adsorbed Cl atom on the Si-terminated Mo3Si(110) surface precovered with 17.7 Mo atoms/nm², A = 1.35 nm² by RPBE//rev-vdW-DF2 (remark: the same calculation in rev-vdW-DF2 missed its lab check on clean surfaces) -> energy of adsorption (negative = exothermic) -4.74 eV, E_ads − E_ads(clean surface), positive if weaker -1.87 eV
MeOH adsorbed on bare 4H-SiC(11-20), coverage 0.93 × 10¹⁴ cm⁻², molecular state by r2SCAN+rVV10 (remark: this method missed its lab check; at best metastable, as a reacted form is lower in r2SCAN+rVV10) -> adsorption energy, defined as E(adsorbate/surface) − E(surface) − E(free adsorbate) -1.78 eV
NO on clean β-Si3N4(0001), coverage 0.67 × 10¹⁴ cm⁻², molecular state by ωB97M-V//r2SCAN+rVV10 (remark: not checked against measurements; the surface is metastable, as it has a lower form) -> adsorption energy, defined as E(adsorbate/surface) − E(surface) − E(free adsorbate) -1.74 eV
SiMe3(NHSiMe3) adsorbed on bare GaAs(110), coverage 0.74 × 10¹⁴ cm⁻², molecular state by HSE06-D3//r2SCAN+rVV10 (remark: the same calculation in r2SCAN+rVV10 missed its lab check) -> adsorption energy, defined as E(adsorbate/surface) − E(surface) − E(free adsorbate) -1.16 eV
HBr adsorbate on Ge(111) with a complete Ge–H termination layer, coverage 0.80 × 10¹⁴ cm⁻², molecular state by HSE06-D3//r2SCAN+rVV10 (remark: not checked against measurements) -> adsorption energy, defined as E(adsorbate/surface) − E(surface) − E(free adsorbate) -0.22 eV
OH adsorbed on hydroxylated α-Al2O3(0001), with 5.1 terminal OH and 5.1 bridging OH per nm², coverage 0.73 × 10¹⁴ cm⁻², molecular state by rev-vdW-DF2//r2SCAN+rVV10 (remark: not checked against measurements; the gap nearly closes, so it's sensitive to the cell and method; at best metastable, as a reacted form is lower in r2SCAN+rVV10; a bond of the surface opens) -> adsorption energy, defined as E(adsorbate/surface) − E(surface) − E(free adsorbate) -1.61 eV
pyridine adsorbed on hydroxylated monoclinic ZrO2(001), with 7.5 bridging OH per nm², coverage 0.93 per nm², intact by ωB97M-V//r2SCAN+rVV10 (remark: not checked against measurements) -> adsorption energy, defined as E(adsorbate/surface) − E(surface) − E(free adsorbate) -1.10 eV
XeF2 on the clean bixbyite In2O3(111) surface, coverage 0.56 × 10¹⁴ cm⁻², molecular state by rev-vdW-DF2//r2SCAN+rVV10 (remark: not checked against measurements; at best metastable, as a reacted form is lower in r2SCAN+rVV10) -> adsorption energy, defined as E(adsorbate/surface) − E(surface) − E(free adsorbate) -0.73 eV
AlH3(N(CH3)3) adsorbed on Al/Ir-terminated IrAl(110) precovered with 2.9 PF3 per nm², A = 1.02 nm² by RPBE//rev-vdW-DF2 (remark: the same calculation in rev-vdW-DF2 missed its lab check on clean surfaces; a bond is so stretched that an adsorbate may be little more than its pieces; it may split as it lands) -> energy of adsorption (negative = exothermic) -2.00 eV, E_ads − E_ads(clean surface), positive if weaker 0.76 eV
Ni(CH2CHCH2)2/NiSi2(111) (Si termination, CH3 precoverage 5.2 nm⁻²), A = 1.15 nm² by rev-vdW-DF2 (remark: this method missed its lab check on clean surfaces) -> energy of adsorption (negative = exothermic) -1.62 eV, E_ads − E_ads(clean surface), positive if weaker 1.27 eV
C2H4/RuAl(110) with mixed Al/Ru termination by rev-vdW-DF2 (remark: this method missed its lab check) -> energy of adsorption (negative = exothermic) -1.37 eV, formation energy referenced to gas-phase CH4 and H2 0.98 eV
iPrOH adsorbed on bare Cu(100), coverage 0.99 per nm², intact by rev-vdW-DF2 (remark: the same calculation in r2SCAN+rVV10 missed its lab check) -> adsorption energy, defined as E(adsorbate/surface) − E(surface) − E(free adsorbate) -0.59 eV